With LDA, we obtain for a 2D form of BrClN2Zr2 a calculated bandgap of 1.73 eV.